| Crystal | Symmetry | Case | Functional | Calculated band gap [eV] |
|---|---|---|---|---|
| BaLaAl2Ge2 (11-20) | No. 164 | thickness t = 8.6 Å | MS-PBEl | 0.0 |